Within r2SCAN-D4//ωB97X-D3(BJ), the dissociation of an isolated NI2 molecule into NI and I⁻ upon capture of a free electron (remark: not checked against measurements) is found to have an E_th (thermochemical, 0 K) of -1.72 eV. Within r2SCAN, C2/m β-Ga2O3 with 1.67% H substitution on the O sublattice (9.5×10²⁰ dopants/cm³) (charge-neutral periodic doping, site bonded to 3 gallium atoms (1 tetrahedral), cell fixed to the undoped r2SCAN lattice, dopant site symmetry m, no spin-orbit interaction) (remark: not checked against measurements; another form is close in energy, and other methods may prefer it) is found to have a band velocity at E_F normalised to the undoped value after correction for band folding by the dopant array of 0.82, a retained spectral weight (unfolded band, Fermi surface) of 82 %, a H band character at E_F of 0.5 % and a fraction of the band on the replaced host atom prior to doping, at the Fermi surface of 0.9 %. Interstitial Ni in monoclinic HfO2 (P21/c) (charge +1, spin 1/2, about Ci symmetry, nucleus: O with 1 Ni at 1.98 Å and 3 Hf at 2.09 to 2.17 Å, 1.98 Å from the atom with the most spin, mean of 2 alike) was studied in HSE06, where its a_iso(¹⁷O) equals -25.9 MHz, its oxygen-17 anisotropic hyperfine constant b, defined by A∥ = a + 2b equals -6.73 MHz, its electric quadrupole interaction constant eQV_zz/h of O-17 equals -1.84 MHz, its EFG asymmetry parameter η equals 0.72, its net unpaired spin inside the atomic Voronoi polyhedron equals 0.031 electrons and its N_s↑ − N_s↓ in the atom's PAW sphere equals 0.003 electrons. The reaction O-H* + Ru(C6H6)(chd) → O-Ru(C6H6)(chd·H)* (Ru(C6H6)(chd) = (benzene)(1,3-cyclohexadiene)ruthenium) on amorphous Al2O3 with 7.2 OH/nm² (1.11 nm² slab cell, gas phase at 10 Pa) was studied in transition-state theory on HSE06-D3(BJ)//r2SCAN+rVV10 (remark: r2SCAN+rVV10 missed its lab check on sticking probabilities; a lower path may exist; includes a surface proton's move; one patch of a glass that a learned potential made; other bonds change too; the slab has a lower form), where its activation energy of the reaction from the adsorbed state, from the local Arrhenius slope at 250 °C equals 1.00 eV, its log10 k_fwd (k_fwd in s⁻¹, adsorbed reactant) at 250 °C equals 1.5 and its log10 of the one-way (forward) rate per site in s⁻¹ at 250 °C, with no reverse reaction equals -2.4. SiI3N(CH3)2(ads) → SiI2N(CH3)2(ads) + I(ads) on Si-terminated Mo3Si(110) was studied in rev-vdW-DF2 (remark: this method missed its lab check; DFT didn't follow the whole path), where its E_TS relative to the gas-phase reactant equals -1.14 eV. Within LAK on r2SCAN geometries, a Zn atom (bonded to 4 O; to 3 O without the defect; 3.87 Å from the defect) at an O vacancy (charge +2; the missing O was bonded to 3 In; nearest metals In at 2.3 Å, In at 2.5 Å, In at 2.7 Å, Ga at 3.2 Å and Ga at 3.6 Å) in amorphous InGaZnO4 of low density (4.75 g/cm³) (remark: such values missed their lab check; a learned potential made the glass) is found to have a zinc-67 quadrupolar coupling C_Q of -29.0 MHz. Within harmonic transition-state theory on r2SCAN+rVV10//rev-vdW-DF2, the reaction Al(CH3CH(CH2)CH3)2I* → Al(CH3CH(CH2)CH3)I* + CH3CH(CH2)CH3* on Al-terminated θ-CuAl2(001) (remark: the same calculation in rev-vdW-DF2 missed its lab check on barriers; an earlier saddle may be higher; no saddle was found on the path) is found to have a log10 of the rate constant of the forward reaction in s⁻¹ at 200 °C of 8.8, a log10 of the rate constant of the forward reaction in s⁻¹ at 300 °C of 9.6, a log10 of the rate constant of the forward reaction in s⁻¹ at 400 °C of 10.3, a log10 of the reverse rate coefficient in s⁻¹ per surface site at 300 °C, for unit coverages of the reacting species of 8.8 and a log10 of the reactive sticking coefficient at 300 °C of 0.0. the gas-phase reaction Nb(iPr)Cl4 → NbCl4 + iPr was studied in a collision-limit estimate on ωB97M(2)//PBE0-D3(BJ) (remark: not checked against measurements), where its upper limit of log10 k∞ (k∞ in s⁻¹) at 200 °C equals 3.1, its upper limit of log10 k∞ (k∞ in s⁻¹) at 300 °C equals 6.0 and its upper limit of log10 k∞ (k∞ in s⁻¹) at 400 °C equals 7.9. Within CCSD(T)//ωB97X-D3(BJ), the gas-phase ion-pair formation e⁻ + TaO(OH)2 → Ta(OH)2⁺ + O⁻ + e⁻ (remark: not checked against measurements; a ground state's spin is unsure) is found to have an E_th (thermochemical, 0 K) of 13.51 eV. BI3 on Mo(111) was studied in optB88-vdW//rev-vdW-DF2 (remark: the same calculation in rev-vdW-DF2 missed its lab check), where its E_ads (negative if bound) equals -2.45 eV and its formation energy (gas-phase references: HI, BH3, H2) equals -4.15 eV. A C atom (in C4H10Al; bonded to 3 H and C; 1.5 Å above the adsorbate-free surface's top heavy atom) of the adsorbed product of the step O-H* + AlEt3 → O-AlEt2* + C2H6 on α-cristobalite SiO2(101) slab with single (Q3) silanols at a coverage of 4.9 nm⁻² (adsorbate coverage of 0.61 per nm²) was studied in PBEsol ΔSCF on r2SCAN+rVV10 geometries (remark: not checked against measurements; the product may have lower forms), where its ΔE_B(C 1s) relative to C bound to 3 H and C in the free Al(C2H5)3 molecule equals -0.91 eV. Within ωB97M-V/SMD//B3LYP-D4, the second intermediate in the aqueous cleavage of the B-O bond of B(OH)2-OSi(OH)3 (a cluster model of borosilicate glass) by HF with H3O⁺ (3 further explicit waters, etchant at 1 mol/L, its parts already together, associative path; at this point: adduct) is found to have a B-O WBO (bond to leaving group) of 0.83, an IAO atomic charge at the B centre of 0.98 e, an IAO atomic charge on the departing O atom of -0.90 e and a WBI(B–F, new bond) of 0.73. A Zn atom (neighbours O at 1.89, 1.90, 2.11 and 2.26 Å; nearest metal Zn at 2.85 Å; 3.63 Å from the defect) at interstitial H (charge +1; as a hydroxyl; nearest metals Zn at 2.1 Å, Zn at 2.4 Å, In at 2.6 Å, In at 2.7 Å and Zn at 2.7 Å) in indium zinc oxide (amorphous, 1 In per 3 Zn) was studied in r2SCAN (remark: not checked against measurements; a learned potential made the glass; includes a lasting rearrangement of the glass; without the cell's charged background, about 0.2 eV higher per unit of positive charge; with the core hole its sign may differ), where its initial-state Zn 1s binding energy relative to the average for zinc in the defect-free film equals 0.82 eV and its defect-induced initial-state shift in the Zn 1s binding energy of the same atom equals 0.77 eV. hexagonal ScZn2 (P6_3/mmc) (r2SCAN-relaxed structure) was studied in r2SCAN + Boltzmann transport with a constant mean free path (remark: this method missed its lab check; the bands' parts of the mean Hall coefficient nearly cancel, so unequal scattering could change even its sign), where its apparent carrier concentration from the magnitude of the mean Hall coefficient at 295 K equals 4.04 ×10²² cm⁻³ and its Hall mobility per nm of mean free path at 295 K equals 1.06 cm²/Vs. Within ωB97M-V//ωB97X-D3(BJ), gaseous Ru(C2Me2)(CO)2 (name: (2-butyne)dicarbonylruthenium) (remark: not checked against measurements) is found to have an adiabatic electron affinity (EA_a) of 1.37 eV. the gas-phase ligand exchange Pt(MeCp)(CH3)3 + SiH3N(CH3)2 → Pt(N(CH3)2)(MeCp)(CH3)2 + SiH3CH3 was studied in ωB97X-D3(BJ), where its singlet TS entropy relative to isolated reactants (T = 298 K, p = 1 bar) equals -237.2 J/(mol K) and its zero-point energy of the singlet transition state relative to the separated reactants equals 9.0 kJ/mol. Within r2SCAN with HSE06 band edges + a polaron self-interaction correction, Zn on Sc's site in ScAl7N8 (Cm) (an ordered alloy) (remark: this method missed its lab check on levels) is found to have a no-phonon line energy for electron trapping by the defect in charge state 0 of 3.89 eV, a reorganisation energy λ for electron capture by a centre of charge 0 of 0.51 eV, a ⟨ħω⟩ (e⁻ capture, initial q = 0) of 75 meV, a lower bound on the electron–phonon coupling strength (Huang–Rhys S) for electron capture at defect charge 0 of 6.8, a classical barrier for nonradiative electron capture in the 0 charge state of 5.59 eV and a 300 K emission peak width (FWHM) for capture of a CBM electron by the 0 charge state of 0.49 eV. Substitutional Pd in diamond (C) (q = -1, S = 3/2, without phonon–carrier scattering, n_def = 1×10²⁰ cm⁻³) was studied in HSE06 (partly with r2SCAN force constants) + T-matrix and Boltzmann transport (remark: the same calculation in r2SCAN missed its lab check on dopants that give free carriers; leaves out scattering by the defect's spin or reorientation; from a small supercell, whose images affect the defect strongly), where its average phonon-defect relaxation rate 1/τ at 4 THz, mass mismatch only equals 4.1 ns⁻¹, its average phonon-defect relaxation rate 1/τ at 6 THz, mass mismatch only equals 56 ns⁻¹, its average phonon-defect relaxation rate 1/τ at 8 THz, mass mismatch only equals 810 ns⁻¹, its average phonon-defect relaxation rate 1/τ at 12 THz, mass mismatch only equals 130 ns⁻¹, its average phonon-defect relaxation rate 1/τ at 16 THz, mass mismatch only equals 64 ns⁻¹ and its average phonon-defect relaxation rate 1/τ at 24 THz, mass mismatch only equals 75 ns⁻¹. The antiphase domain boundary on (110) in cubic AlP (F-43m) (with an in-plane translation away from the ideal structure) was studied in r2SCAN, where its expansion normal to the fault plane equals 0.072 Å. the gas-phase reaction MoOI4 → MoI4 + O was studied in a collision-limit estimate on ωB97M-V//PBE0-D3(BJ) with Lindemann falloff (remark: not checked against measurements; spin-contaminated), where its log10 of the upper limit to the rate constant in s⁻¹ at 300 °C in 100 Pa of N2 equals -23.7. An O atom (bonded to 1 In, 2 Ga and 1 Zn at 1.93 to 2.16 Å) in In-Ga-Zn oxide (amorphous, 1:3:2 metal atomic ratio) (quenched structure 7, no defects) was studied in r2SCAN (remark: such values missed their lab check; a learned potential made the glass), where its electric quadrupole coupling constant C_Q of the O-17 nucleus equals -2.10 MHz and its EFG asymmetry parameter η equals 0.67. An O atom (bonded to 3 Hf at 2.15 to 2.21 Å and 1 Ti at 2.21 Å; 2.2 Å into the amorphous HfO2 from the electrode's outer plane) in a stack of amorphous HfO2 film with TiN(001) top and bottom electrodes was studied in r2SCAN ΔSCF (remark: atoms' shifts narrowly missed their lab check; one small model of the interface; the stack has a lower, rebuilt form; the shift's zero is unsure by a few tenths of an eV), where its O 1s CLS vs. mean BE in a-HfO2 at 3–5.5 Å from the metal equals 0.10 eV. Within HSE06 ΔSCF on r2SCAN+rVV10 geometries, a surface O atom (bonded to 5 Mg, and to Si of the adsorbate; 0.1 Å above the adsorbate-free surface's top heavy atom) beside intact adsorbed trisilylamine on bare MgO(100) (coverage 0.71 per nm²) (remark: its lab check passed, but had no case like this; at best metastable, as a reacted form is lower) is found to have an O 1s BE (vs. E_vac of the adsorbate-free surface, one-point calibration to experiment) of 535.35 eV and an O 1s BE shift from the substrate signal of 1.65 eV. Within r2SCAN on HSE06 geometries, Cu substituting for Zn in B4 ZnO (charge +1, spin 1, about C1 symmetry, nucleus: Zn with 4 O at 1.95 to 2.04 Å, 3.27 Å from the atom with the most spin) (remark: the isotropic part lacks core polarization) is found to have a ⁶⁷Zn isotropic hyperfine interaction A_iso of -4.22 MHz and a ⁶⁷Zn dipolar hyperfine coupling T (A∥ = a_iso + 2T) of -0.65 MHz.